Simulation summary

dissociative ionization of gas-phase WClBr₄ by electron impact to give WClBr₃⁺ + Br + 2e⁻
functional: PBE0-D3(BJ)//ωB97X-D3(BJ)
remark: not checked against measurements
thermochemical threshold Eth(0 K): 9.96 eV

gas-phase electron-impact dissociative ionization GeHFCl₂ + e⁻ → H⁺ + GeFCl₂ + 2e⁻
functional: CCSD(T)//ωB97X-D3(BJ)
remark: not checked against measurements
thermochemical threshold Eth(0 K): 17.10 eV

gas-phase dissociative electron attachment e⁻ + SiHMe(OEt)2 → SiMe(OEt)2⁻ + H
functional: ωB97M-V//ωB97X-D3(BJ)
remark: not checked against measurements
thermochemical threshold Eth(0 K): 2.83 eV

α-cristobalite SiO2(101) with 4.9 F per nm², etch step (*O)3SiF + CH3F(g) → (*O)2SiF2 + *OCH3 (CH3F breaking the Si-O back bond), 1.63 nm² cell
functional: RPBE//r2SCAN+rVV10
remark: r2SCAN+rVV10 missed its lab check on barriers
forward barrier from the adsorbed state: 2.80 eV
transition-state energy relative to the separated reactants: 2.90 eV
reverse barrier: 1.92 eV
overall reaction barrier, taken as the greatest climb from any state to one after it: 2.90 eV

rutile tin dioxide, N atom occupying an O lattice site, charge +2, spin 1/2, about C1 symmetry, nucleus: Sn with 6 O at 1.99 to 2.29 Å, 3.3 Å from the atom with the most spin
functional: HSE06 hybrid DFT
remark: this charge is never the stable one
Voronoi spin population of the atom: 0.007 electrons
spin-up minus spin-down s occupation in the atom's PAW sphere: 0.002 electrons
integrated p spin density inside the atomic PAW sphere: 0.004 electrons
atomic d spin population ρd (PAW sphere): 0.004 electrons

gas-phase ion-pair formation e⁻ + InH2(OMe) → InH2⁺ + OCH3⁻ + e⁻
functional: r2SCAN-D4//ωB97X-D3(BJ)
remark: not checked against measurements
thermochemical threshold Eth(0 K): 8.52 eV

dissociation of adsorbed Cp into adsorbed cyclo[CCHCHCHCH] and an adsorbed H atom on the Al-terminated RuAl(100) surface
functional: r2SCAN+rVV10//rev-vdW-DF2
remark: not checked against measurements
reaction energy relative to isolated adsorbed species, without coadsorbate interactions: 0.59 eV

amorphous Al₂O₃/amorphous In₃GaZn₂O₈ heterostructure, O atom (bonded to 2 Al at 1.69 to 1.70 Å with an angle of 136°; 3.7 Å from the defect's centre; 1.9 Å into the amorphous Al2O3 from the interface) at an O vacancy (charge +2; 4.2 Å into the amorphous Al2O3 from the interface) in a stack
functional: HSE06 hybrid DFT
remark: one small model of the interface; includes a wider rearrangement of the stack
net charge on O from ground-state IAO population analysis: -0.94 e

wurtzite GaN with Ca on 16.7% of the cation sites and Si on 16.7% of the cation sites, stress-free, one quasi-random Ga32Ca8Si8N48 cell
functional: r2SCAN+rVV10
remark: not checked against measurements; functionals disagree widely
thickness-mode electromechanical coupling coefficient kt²: 1.8 %

KHg₂ [#74], r2SCAN structure, axes a < b < c
functional: r2SCAN with spin–orbit coupling + Boltzmann transport with a constant mean free path
remark: not checked against measurements
[ρ(B) − ρ(0)]/ρ(0) (orbital, B ⊥ J, mean of three axes, Bλ = 100 T nm): 1.5 %
[ρ(B) − ρ(0)]/ρ(0) (orbital, B ⊥ J, mean of three axes, Bλ = 1000 T nm): 43 %
longitudinal orbital magnetoresistance Δρ/ρ at Bℓ = 100 T nm, averaged over three axes: 1.2 %
longitudinal orbital magnetoresistance Δρ/ρ at Bℓ = 1000 T nm, averaged over three axes: 22 %

gas-phase reaction Si(OCH3)3(CH2CH2CH3) + Si(O)(OSiH3)3 → Si(OCH3)3(CH2CH2CH2) + Si(OH)(OSiH3)3, second reactant: a molecular model of a non-bridging oxygen, which is an Si-O radical; surface modeled: silica
functional: PBE0-D3(BJ)//ωB97X-D3(BJ)
remark: not checked against measurements
enthalpy change from reactants to products at 298 K: -86.3 kJ mol⁻¹

wet-etch step in which aqueous HF₂⁻ and NH₄⁺ together break the Zr-O bond of the ZrO₂ model Zr(OH)₃-OZr(OH)₃, 3 further explicit waters, etchant at 1 mol/L, its parts already together, a path on which the metal first binds the new group
functional: LC-ωPBE-D3(BJ)/SMD//B3LYP-D4
remark: this method missed its lab check; includes the metal's uptake of water; the metal may hold too few waters; forms with a further bridge, which can be much lower, were left out
free energy of the product complex with respect to the isolated reactants at 25 °C: -99.9 kJ mol⁻¹

HF-treated amorphous InGaZnO₄ (bare before treatment, 0.9 HF/nm² adsorbed), 1.16 nm² cell
functional: r2SCAN+rVV10
remark: from a provisional projection; one patch of a glass that a learned potential made
mean ICOHP of the intact back bonds to Ga, In before the modification (surface O bonded to 1 H of the added atoms): -6.38 eV
mean ICOHP of the intact back bonds to Ga, In after the modification (surface O bonded to 1 H of the added atoms): -4.29 eV

bare W(110) surface, tetrakis(dimethylamido)hafnium adsorbed on a full inhibitor layer of trimethoxy(propyl)silane (bound by Si(nPr)(OMe)3 → SiC5H13O2* + CH2O* + ½ H2; 2.0 per nm²), less one molecule per cell,, 1.48 nm² cell
functional: transition-state theory on optB88-vdW//r2SCAN+rVV10
remark: not checked against measurements; the reference layer relaxed to a lower form; with estimated vibrations
activation energy of non-dissociative desorption at 250 °C (Arrhenius): 1.97 eV
lg(k_des/s⁻¹), molecular desorption, T = 150 °C: 0.2
lg(k_des/s⁻¹), molecular desorption, T = 250 °C: 4.7
lg(k_des/s⁻¹), molecular desorption, T = 350 °C: 7.7

Y-doped m-Hf₀.₅Zr₀.₅O₂ (space group P21/c), 6.25 cat.% Y, with 1.56% compensating and 1.56% uncompensated vacancies on the O sites, stress-free, one quasi-random Hf15Zr15Y2O62 cell
functional: HSE06 hybrid DFT
remark: not checked against measurements; only r2SCAN+rVV10 found the lowest electronic state
shortest axis of the pseudocubic unit cell: 5.161 Å
intermediate pseudocubic lattice parameter: 5.197 Å
long-axis lattice parameter of the pseudocubic cell: 5.325 Å

one Re adatom on free-standing graphene with a V2(H)4 divacancy, i.e. one H bonded to each of the 4 rim atoms
functional: rev-vdW-DF2 on r2SCAN+rVV10 geometries
remark: the same calculation in r2SCAN+rVV10 missed its lab check; a second code binds it more weakly; a lower state that displaces an atom of the sheet isn't counted
Eb at the lowest-energy site, relative to the free atom (positive = bound): 3.06 eV

gaseous Fe(OH)2⁻, quartet, anion of: dihydroxoiron
functional: ωB97X-D3(BJ)
distance between the central Fe atom and a coordinating O atom: 1.856 Å
angle subtended at Fe by two O atoms: 174 deg

AlN(101̄0) passivated with one NH₂ group on every outermost Al and one H atom on every outermost N, band of the bend of NH bonded to Al and Mo (mixed with the antisymmetric Mo-O stretch of O bonded to Mo; one mode per cell) at the reacting site after the step N-H* + MoO2Cl2 → N-MoO2Cl* + HCl, 0.9 nm² cell
functional: GGA-PBEsol
remark: not checked against measurements; the product may have lower forms; rough, from few k-points
in-plane IR intensity per cell (x + y): 71 km/mol

monoclinic ZrO2 [P21/c], vacancy of O next to a vacancy of O, charge -1, spin 1/2, on the O site with 4 Zr at a mean 2.21 Å and the O site with 4 Zr at a mean 2.21 Å, about Ci symmetry, nucleus: Zr with 6 O at 2.05 to 2.26 Å, 3.46 Å from the atom with the most spin, mean of 2 alike
functional: PBEsol on HSE06 geometries
remark: not checked against measurements
quadrupolar coupling constant of ⁹¹Zr: -36.7 MHz

strontium substituted on the hafnium site at the 180° domain wall on (010) in ferroelectric Pca2_1 Hf₀.₅Zr₀.₅O₂, with the tetragonal pattern reversed and the polar layers in register, which is locally Pbca, cations ordered in planes that alternate along c, charge -2, defect at (0, 0, 0) of the non-polar parent's cell, one defect per 53 Å² of wall, wall moving with oxygen crossing the cation plane
functional: LDA on r2SCAN+rVV10 geometries
remark: not checked against measurements
clean-wall barrier for an equal wall area: 0.766 eV

elementary step CNH* → CN* + H* on the N-terminated (101̄1) surface of ε-phase TaN
functional: r2SCAN+rVV10//rev-vdW-DF2
remark: the same calculation in rev-vdW-DF2 missed its lab check; a much lower path may exist
intrinsic activation energy of the surface step, from the adsorbed reactant: 1.20 eV

Si substituting for Sc at the coincidence interface of Al3Sc(111) with two sheets of graphene, most stable site, one solute atom per 0.87 nm², matched at 3:16 surface cells, rotated by 30°, graphene strained by 1.8% and 1.8%
functional: r2SCAN+rVV10
remark: an idealized interface, with no sites tried inside the graphene
distance from the Si solute to the nearest Al atom: 2.34 Å
distance from the Si solute to the nearest C atom: 3.04 Å
distance from the Si solute to the nearest Sc atom: 3.12 Å
Voronoi volume VV of solute Si: 19.2 Å^3

3C-SiC [F-43m], Ti on C's site, charge +2, Ti relaxed off the site, like an interstitial beside a vacancy, no free-carrier scattering
functional: HSE06 (partly with r2SCAN force constants) + T-matrix and Boltzmann transport
remark: the same calculation in r2SCAN missed its lab check on dopants that give free carriers; the defect's scattering is probably a little low; may not be converged in the phonon mesh; from a small supercell, whose images affect the defect strongly
defect density required to reduce the lattice thermal conductivity by 10% at 300 K: 2.2e+18 cm⁻³
defect density required to reduce the lattice thermal conductivity by 50% at 300 K: 3.8e+19 cm⁻³

slab model of the orthorhombic Pca21 HfO₂ (010) surface (free-standing, 6 cation layers), polar axis c, with 1 NH3 taken up on each face per 26 Å² cell
functional: HSE06 on r2SCAN+rVV10 geometries
remark: not checked against measurements; sensitive to the arrangement of H; the k-mesh can miss a band edge
IP (average of both sides): 6.00 eV
mean electron affinity of the two faces: 0.87 eV
computed Eg (counting any surface states): 5.1 eV